Computed values

We ran dielectric-dependent range-separated hybrid r2SCAN on isolated lithium adatom on an unsupported 2H-WSe₂ monolayer (remark: a charge is only barely stable) and found that its most stable charge with Fermi level in mid gap is 1 e, its highest stable charge is 1 e and its lowest stable charge is -1 e.
When Cl on an outer site of N in free-standing monolayer MoSi2N4 is calculated with r2SCAN+rVV10, the most stable charge with Fermi level in mid gap is 0.00 e.
We ran dielectric-dependent range-separated hybrid r2SCAN on Si_Ga defect in a free-standing GaSe monolayer and found that its most stable charge with Fermi level in mid gap is 1 e, its highest stable charge is 1 e and its lowest stable charge is -1 e.
When As substitutional at the Se site of freestanding single-layer 2H-MoSe₂ is calculated with r2SCAN+rVV10, the most stable charge with Fermi level in mid gap is -1 e.
We ran HSE06 hybrid DFT on S vacancy filled by CH₂ in a freestanding 2H-WS₂ monolayer and found that its most stable charge with Fermi level in mid gap is 0.00 e and its only stable charge is 0.00 e.
We ran HSE06 hybrid DFT on a vacancy of Hf beside a vacancy of S in free-standing monolayer 1T-HfS2 and found that its most stable charge with Fermi level in mid gap is 0.00 e, its highest stable charge is 2 e and its lowest stable charge is -2 e.
When Cu substituting for Sn in free-standing monolayer 1T-SnS₂ is calculated with HSE06 hybrid DFT (remark: a further charge may be stable), the most stable charge with Fermi level in mid gap is 0.00 e, the highest stable charge is 2 e and the lowest stable charge is -2 e.
When S substituting for Se in free-standing monolayer 1T-ZrSe₂ is calculated with rev-vdW-DF2, the most stable charge with Fermi level in mid gap is 0.00 e.
When a vacancy of Se in free-standing monolayer InSe is calculated with HSE06 hybrid DFT (remark: a charge is only barely stable), the most stable charge with Fermi level in mid gap is 0.00 e, the highest stable charge is 2 e and the lowest stable charge is -1 e.
When CO on P's site in free-standing monolayer phosphorene is calculated with rev-vdW-DF2, the most stable charge with Fermi level in mid gap is 0.00 e.
When Mo_W substitutional impurity in unsupported Janus monolayer WSSe with 2H structure is calculated with r2SCAN+rVV10, the most stable charge with Fermi level in mid gap is 0.00 e.
We ran HSE06 hybrid DFT on isolated platinum adatom on an unsupported 2H-MoS₂ monolayer (remark: a charge is only barely stable) and found that its most stable charge with Fermi level in mid gap is 0.00 e, its highest stable charge is 1 e and its lowest stable charge is 0.00 e.
We ran rev-vdW-DF2 on Te vacancy filled by N₂ in a freestanding 2H-MoTe₂ monolayer and found that its most stable charge with Fermi level in mid gap is 0.00 e.
We ran rev-vdW-DF2 on an adatom of Sn on free-standing monolayer 1T-SnSe2 and found that its most stable charge with Fermi level in mid gap is 1 e.
We ran rev-vdW-DF2 on scandium adatom on free-standing monolayer hexagonal BN and found that its most stable charge with Fermi level in mid gap is 0.00 e.
When a single-atom Au adsorbate on free-standing puckered GeS monolayer is calculated with r2SCAN+rVV10, the most stable charge with Fermi level in mid gap is 0.00 e.